{"formula": "Y8ZnAs3Te4", "sg": "R-3m", "xc": "r²SCAN+rVV10", "⟨V_Bader⟩(Y) [Å3]": 16.6, "⟨V_Bader⟩(Zn) [Å3]": 33.2, "⟨V_Bader⟩(As) [Å3]": 34.3, "⟨V_Bader⟩(Te) [Å3]": 40.0}
{"formula": "HfPd2Zn", "sg": "P4/mmm", "xc": "r2SCAN meta-GGA", "R at λ = 450 nm [%]": 38, "R at λ = 550 nm [%]": 44, "R at λ = 633 nm [%]": 47, "R at λ = 650 nm [%]": 47}
{"formula": "Cs3BiSe3", "sg": "P213", "xc": "HSE06 hybrid DFT", "theoretical electronic band gap [eV]": 2.84}
{"formula": "LiCdIn2Br5", "sg": "Cmc21", "xc": "r²SCAN+rVV10", "E_form [eV per atom]": -1.04}
{"formula": "CoRhPt", "sg": "C2/m", "xc": "r2SCAN meta-GGA", "product of resistivity and electron mean free path along the least favourable axis [×10⁻¹⁶ Ω m²]": 12.4, "transport spin polarisation [%]": 34}
{"formula": "Sc4Pt2Au", "sg": "R-3m", "xc": "r2SCAN meta-GGA", "product of resistivity and electron mean free path along the least favourable axis [×10⁻¹⁶ Ω m²]": 19.0}
{"formula": "Ag2ZnSnTe3S", "sg": "Cm", "xc": "HSE06 + spin-orbit coupling", "smallest eigenvalue of the electron effective-mass tensor [m_0]": 0.10, "largest principal electron effective mass [m_0]": 0.16, "electron DOS effective mass [m_0]": 0.11, "300 K effective density of conduction-band states N_C [per cm³]": 9.5e+17, "effective mass of holes [m_0]": 0.35, "hole effective mass along the lightest direction [m_0]": 0.15}
{"formula": "Pt2B", "sg": "Pnnm", "xc": "r2SCAN meta-GGA", "electronic density of states at the Fermi level N(E_F) [per eV per atom]": 0.20}